Computed values

- SnOS [P213]: optB88-vdW V/N 16.8 Å³/atom
- Y2MoN2O2 [P-6m2], at 2.5 GPa: r2SCAN near-Fermi-level density of states (DOS, window half-width ≈ 0.2 eV) 0.178 states/eV per atom, spin polarization near the Fermi level -35.55 %, maximum local spin moment 0.638 μB
- Li₃Fe₃TeO₈ [R-3m, no. 166], -0.8% strain applied along the [0001] axis: r2SCAN+rVV10 maximum local spin moment 3.836 μB
- GaB₂N₂P [Imm2, no. 44]: PBEsol enthalpy of formation -0.61 eV per atom
- PdTa₂S₂Se₄ [C2/m, no. 12], biaxial ε∥ = +2%, (010) plane: PBE+D3(BJ) maximum distance from Ta to its first-shell neighbors 2.765 Å, (010) out-of-plane strain -0.490 %
- Hg₂STe [P-4m2, no. 115], +1% strain applied along the [001] axis: PBEsol0 calculated lowest direct band-gap energy E_dir 0.572 eV
- defect chalcopyrite ZnIn₂Se₄, +2% (001) biaxial strain, out-of-plane dimension fixed: PBEsol average in-plane stress (tensile positive) 1.465 GPa
- intermetallic RhCo₂Ni [Pmm2, no. 25]: PET-OMat-S (machine-learned potential) bulk modulus B 154 GPa